Calculated properties

Q: What does r²SCAN+rVV10//rev-vdW-DF2 give for SiCl(CH3)2/Co(0001) (remark: the same calculation in rev-vdW-DF2 missed its lab check; some starts fell apart, so it may be short-lived)?
A: The formation energy referenced to gas-phase CH4, SiH4, HCl and H2 is -1.72 eV.

Task: estimate the rev-vdW-DF2 result for SiHI2 adsorbed on Si-terminated NbSi2(10-12) (remark: this method missed its lab check; some starts fell apart, so it may be short-lived).
Answer: ΔE_form with HI, SiH4 and H2 gases as the energy reference -2.64 eV

Q: What does RPBE on r²SCAN geometries give for Ti monovacancy in a-TiB2 (averaged over the different sites) (remark: not checked against measurements; a learned potential made the glass; sites were chosen for an easy hop of the host's atom)?
A: The vacancy formation energy with μ_Ti = E_bulk(Ti) is 3.12 eV.

Task: estimate the rev-vdW-DF2 result for Ta(NH2)Cp(CO)3 adsorbed on N-terminated ε-TaN(10-11) (remark: this method missed its lab check).
Answer: formation energy relative to Ta(s), CH4(g), H2O(g), NH3(g) and H2(g) 5.79 eV

Q: What does r²SCAN+rVV10//rev-vdW-DF2 give for N* on Ru(0001) with 5.9 pre-adsorbed NH* per nm² (supercell area of 1.02 nm²) (remark: the same calculation in rev-vdW-DF2 missed its lab check on clean surfaces)?
A: The formation energy w.r.t. NH3(g) + H2(g) is 0.21 eV and the change in adsorbate binding energy from the clean surface (positive = weakened, negative = strengthened) is 0.59 eV.

Q: What does optB88-vdW//rev-vdW-DF2 give for Cp adsorbed on Al/Ir-terminated IrAl(110) (remark: the same calculation in rev-vdW-DF2 missed its lab check)?
A: The formation energy w.r.t. CH4(g) + H2(g) is 4.82 eV.

Q: What does HISS give for interstitial oxygen in amorphous indium gallium zinc oxide (In:Ga:Zn = 3:1:1) (at a site where it rests at charge 0 as a peroxide ion, with O bonded to In at 2.19 Å, In at 2.24 Å, and O bonded to Zn at 2.05 Å, In at 2.21 Å, In at 2.22 Å, Fermi level at the conduction band minimum, against ½O2) (remark: a learned potential made the glass; not checked against measurements, and a related check on crystals missed; a single hole may be bound too weakly; one site in one model)?
A: The E_form, charge state -1 is 0.15 eV.

Q: What does r²SCAN+rVV10//rev-vdW-DF2 give for TiBr on the Si-terminated (111) surface of C54-phase TiSi2 (remark: the same calculation in rev-vdW-DF2 missed its lab check)?
A: The energy of formation from Ti(s), HBr(g) and H2(g) is -2.60 eV.

Task: estimate the RPBE//rev-vdW-DF2 result for C/CoSi2(111) (adatom, Si-terminated surface, preadsorbed CO at 3.6 nm⁻²) (supercell area of 1.12 nm²) (remark: the same calculation in rev-vdW-DF2 missed its lab check on clean surfaces).
Answer: formation energy w.r.t. CH4(g) + H2(g) 3.86 eV

Task: estimate the HISS result for molecular N2 at an interstitial site in a-Ga2O3 (void-adjacent site where it sits as molecular N2 in charge state 0, neither N bonded to a metal, E_F at the CBM, relative to N2 gas) (remark: a learned potential made the glass; not checked against measurements; without dispersion; one site in one model).
Answer: E_form, charge state 0 0.67 eV

Q: What does HISS give for an interstitial N2 molecule in amorphous InGaZnO4 (cooled at 3 K/ps) (at a site beside a void where it rests at charge 0 as an N2 molecule, with N bonded to Zn at 2.18 Å, and N bonded to In at 2.42 Å, Fermi level at the conduction band minimum, against N2 gas) (remark: a learned potential made the glass; not checked against measurements; without dispersion; one site in one model)?
A: The E_form, charge state 0 is 1.38 eV.

Q: What does RPBE//rev-vdW-DF2 give for SiH2CH3* on tetragonal MoSi2(110) (Mo/Si termination) (remark: the same calculation in rev-vdW-DF2 missed its lab check)?
A: The ΔE_form with CH4, SiH4 and H2 gases as the energy reference is -0.13 eV.

Task: estimate the DD-PBE0 result for the F-for-O substitution in amorphous In-Zn oxide with 2 In to every 1 Zn (at an O site with original In–O bond lengths of 2.05, 2.11 and 2.13 Å, E_F at the CBM, referenced to ½F2 and ½O2) (remark: a learned potential made the glass; not checked against measurements; one site in one model).
Answer: E_form, charge state +1 -0.96 eV and E_form, charge state -1 -0.44 eV

Q: What does RPBE//rev-vdW-DF2 give for Ti(cyclo[CCHCHCHCH])(N(CH3)2)3 adsorbed on Al-terminated γ-TiAl(110) (remark: the same calculation in rev-vdW-DF2 missed its lab check)?
A: The formation energy taking Ti(s), CH4(g), NH3(g) and H2(g) as the reference states is 12.78 eV.

Task: estimate the r²SCAN+rVV10//rev-vdW-DF2 result for Al/Ni-terminated NiAl(110) with adsorbed NiHCl (remark: the same calculation in rev-vdW-DF2 missed its lab check).
Answer: ΔE_f vs. Ni(s) and HCl(g) -0.97 eV

Q: What does r²SCAN give for an O vacancy close to the interface between Al2O3 and 4H-SiC(0001) (5.3 Å into the amorphous Al2O3 from interface 2, the C face, (000-1), of 4H-SiC against Al2O3, at a site bonded to 3 Al, Fermi level at the VBM of 4H-SiC, against O2 molecules) (remark: one site in one model; not converged with the cell's size; not checked against measurements)?
A: The E_form(q = 0) is 6.75 eV.

Task: estimate the rev-vdW-DF2 result for Rh(PF3)4 adsorbed on Al/Rh-terminated RhAl(110) (remark: this method missed its lab check).
Answer: formation energy taking Rh(s), HF(g), PH3(g) and H2(g) as the reference states -9.00 eV

Task: estimate the optB88-vdW//rev-vdW-DF2 result for OBO/Ir(111) (remark: the same calculation in rev-vdW-DF2 missed its lab check).
Answer: ΔE_form with H2O, BH3 and H2 gases as the energy reference -2.32 eV

Task: estimate the HISS result for a-InGaZnO (In:Ga:Zn = 1:2:1) with one O atom replaced by Cl (site average, E_F at the conduction-band edge, referenced to ½Cl2 and ½O2) (remark: a learned potential made the glass; not checked against measurements; some of its traps are shallow in r2SCAN, and may ionise in a larger cell).
Answer: E_form, charge state -1 2.91 eV

Q: What does RPBE//rev-vdW-DF2 give for CH3O/Mo(321) (remark: the same calculation in rev-vdW-DF2 missed its lab check)?
A: The ΔE_form with CH4, H2O and H2 gases as the energy reference is -0.17 eV.

Q: What does DD-PBE0 give for a-InGaZnO (In:Ga:Zn = 1:1:2) with one O atom replaced by N (at an O site with original bond lengths of 1.80 and 1.88 Å (Ga–O) and 1.96 Å (Zn–O), E_F at the CBM, relative to ½N2 and ½O2) (remark: a learned potential made the glass; not checked against measurements, and a related check on crystals missed; one site in one model)?
A: The E_form, charge state +1 is 6.31 eV and the E_form, charge state -1 is 3.05 eV.

Q: What does HSE give for a-InGaZnO (In:Ga:Zn = 2:3:1) with one O atom replaced by N (fourfold-coordinated O site, originally 1.91 Å from Ga, 1.95 and 1.98 Å from two Zn, 2.20 Å from In, Fermi level at the bottom of the conduction band, ½N2 and ½O2 as references) (remark: a learned potential made the glass; not checked against measurements, and a related check on crystals missed; one site in one model; includes a lasting rearrangement of the glass)?
A: The E_form, charge state +1 is 5.50 eV.

Task: estimate the HISS result for an interstitial N2 molecule in amorphous In-Ga-Zn oxide (In:Ga:Zn = 4:1:1) (void-adjacent site where it sits as molecular N2 in charge state 0, neither N bonded to a metal, E_F at the CBM, relative to N2 gas) (remark: a learned potential made the glass; not checked against measurements; without dispersion; one site in one model).
Answer: E_form, charge state 0 1.27 eV

Task: estimate the HSE result for a-InGaZnO (In:Ga:Zn = 2:2:1) with one O atom replaced by F (at an O site with original In–O bond lengths of 2.04, 2.06 and 2.07 Å, E_F at the CBM, referenced to ½F2 and ½O2) (remark: a learned potential made the glass; not checked against measurements; one site in one model).
Answer: E_form, charge state +1 -0.89 eV and E_form, charge state -1 0.48 eV